Computed values

Compound	Space group	Theory	Superconducting temperature by anisotropic Eliashberg theory [K]
Hg2 Rh1	P4/mmm	anisotropic Eliashberg theory in PBEsol	0.0